r2SCAN+rVV10 run on amorphous Al60La34Ta6 oxide (remark: a learned potential made the glass; this method failed its lab check; its conductivities tend to be low) finished: κAF(100 K) = 0.390 W/mK, κAF(150 K) = 0.556 W/mK, κAF(200 K) = 0.679 W/mK, κAF(250 K) = 0.767 W/mK, κAF(400 K) = 0.912 W/mK, κAF(500 K) = 0.959 W/mK
r2SCAN+rVV10 run on amorphous Al-Hf-Si-Zr-O-N (cation ratio Al:Hf:Si:Zr = 35:24:24:17, N/(N+O) = 0.09) (remark: a learned potential made the glass) finished: material density = 5.170 g/cm³, Young's modulus = 122.495 GPa, average cation CN = 5.079, average bond distance = 1.937 Å, formation energy = -3.131 eV per atom
r²SCAN run on amorphous HfSiO4, Cl on O's site, mean over sites, Fermi level at the valence band's top, against Cl2 molecules and O2 molecules (remark: the same calculation in HSE06 failed its lab check; a learned potential made the glass) finished: defect formation enthalpy in charge state +1 = 0.46 eV, defect formation enthalpy in charge state 0 = 4.51 eV, defect formation enthalpy in charge state -1 = 7.31 eV
r2SCAN with HSE06's shift run on amorphous Hf63Si37 oxide (remark: a learned potential made the glass) finished: computed E_Tauc = 5.725 eV, index of refraction at 633 nm = 1.859